CaF2(111), reaction CaBr2* → Ca vacancy + CaBr2(g) at a top Ca atom (originally bonded to 7 F), 1.52 nm² slab cell; rev-vdW-DF2//r²SCAN+rVV10 (remark: not checked against measurements; a state may be metastable); desorption energy of the etch product: 5.68 eV
fluorinated monoclinic ZrO2(-111) surface at a F coverage of 18.0 nm⁻², reaction Zr(CH3)3* + F* → Zr vacancy + ZrF(CH3)3(g) at a top Zr atom (originally bonded to 6 F; already out on the surface, 6.4 Å from its lattice site), rebuilt surface, 1.33 nm² simulation cell; rev-vdW-DF2//r²SCAN+rVV10 (remark: not checked against measurements; the last uptake includes an O atom's return to its site; the surface has many rebuilt forms, and lower ones may exist; the surface is metastable, as it has a lower form); desorption energy of the etch product: 1.86 eV
sixfold-coordinated site on GaF3(01-12), reaction Ga(C2H5)3* → Ga vacancy + Ga(C2H5)3(g) at a top Ga atom (originally bonded to 6 F), 2.01 nm² slab cell; r²SCAN+rVV10 (remark: not checked against measurements; a state may be metastable); desorption energy of the etch product: 3.03 eV
MgF2(110), reaction Mg(CH3CN)* + 2 F* → Mg vacancy + MgF2(CH3CN)(g) at a top Mg atom (originally bonded to 5 F), 1.58 nm² slab cell; HSE06-D3(BJ)//r²SCAN+rVV10 (remark: not checked against measurements); desorption energy of the etch product: 6.10 eV
SnF4(001), reaction SnBr* + 3 F* → Sn vacancy + SnF3Br(g) at a top Sn atom (originally bonded to 6 F), 1.65 nm² slab cell; HSE06-D3(BJ)//r²SCAN+rVV10 (remark: not checked against measurements); desorption energy of the etch product: 3.99 eV
six-coordinate site of α-AlF3(01-12), reaction Al(hfac)3* → Al vacancy + Al(hfac)3(g) at a top Al atom (originally bonded to 6 F), 1.92 nm² slab cell; RPBE//r²SCAN+rVV10 (remark: not checked against measurements; a state may be metastable); desorption energy of the etch product: -1.29 eV
SrF2(111), reaction Sr(NH3)* + 2 F* → Sr vacancy + SrF2(NH3)(g) at a top Sr atom (originally bonded to 7 F), 1.29 nm² slab cell; HSE06-D3(BJ)//r²SCAN+rVV10 (remark: not checked against measurements); desorption energy of the etch product: 6.37 eV
CuCl(110), reaction Cu(CO)2* + Cl* → Cu vacancy + CuCl(CO)2(g) at a top Cu atom (originally bonded to 3 Cl), 1.60 nm² slab cell; HSE06-D3(BJ)//r²SCAN+rVV10 (remark: not checked against measurements; a state may be metastable; the whole slab distorted, so it may not be the real surface); desorption energy of the etch product: 1.67 eV